Simulation summary

Calculations on the reaction Al-O + CH3OH → Al-OCH3 + H-O of one molecule with one Al-O bond in amorphous phase of LaAlO<sub>3</sub> (at a representative 1.81 Å Al–O bond, attacked Al coordinated by 4 O, leaving O by 2 Al and 2 La at 94°, 97° and 158° to the bond) with r²SCAN+rVV10 (remark: not checked against measurements; a learned potential made the glass; other bonds change too; the search is unsure in glasses with a metal) yield a pre-reactive complex energy relative to the separated reactants (free molecule and empty glass) of 1.86 eV.

With PBE0-D3(BJ) on r²SCAN+rVV10 geometries, we obtain for the reaction Si-C + HCl → Si-Cl + H-C of one molecule with one Si-C bond in hydrogenated amorphous SiC with 42 atomic percent hydrogen (simulated as Si<sub>40</sub>C<sub>44</sub>H<sub>60</sub>) (for cleavage of one typical Si–C bond of length 1.92 Å, Si center bound to 4 C, departing C bound to 2 H and 2 Si, angles at C of 103°, 109° and 120° to the bond) (remark: not checked against measurements; the glass is a bond-switching model) a pre-reactive complex energy relative to the separated reactants (free molecule and empty glass) of 2.15 eV.

Calculations on the reaction Se-Se + H2 → Se-H + H-Se of one molecule with one Se-Se bond in amorphous phase of As<sub>2</sub>Se<sub>3</sub> (d(Se–Se) = 2.36 Å for a single typical bond, attacked Se: 1 Se, 1 As, leaving Se: 1 Se, 1 As, 97° to the bond) with r²SCAN+rVV10 (remark: not checked against measurements; a learned potential made the glass) yield a pre-reactive complex energy relative to the separated reactants (free molecule and empty glass) of 0.55 eV.

With PBE0-D3(BJ) on r²SCAN+rVV10 geometries, we obtain for the reaction Si-CH3 + CH3OH → Si-OCH3 + CH4 of one molecule with one Si-CH3 bond in porous organosilicate glass (SiCOH) with two methyl groups to three Si (modelled as Si27C18O45H54) (at one 1.84 Å bond picked as typical, with the attacked Si bonded to 3 O and 1 C, and the leaving C to 3 H and 1 Si at angles of 109°, 111° and 112° to the bond) (remark: not checked against measurements; the glass is a bond-switching model) a pre-reactive complex energy relative to the separated reactants (free molecule and empty glass) of -0.52 eV.